Calculated properties

We ran DFT (r2SCAN) on tetragonal MgInBr₂Cl (space group P4/mmm, #123) (remark: doubtful: the cell and its end members may not have kept one structure) and found that its excess enthalpy over a mechanical mixture of Pm3̄m MgInCl₃ and Pm3̄m MgInBr₃ is -4.103 meV/atom.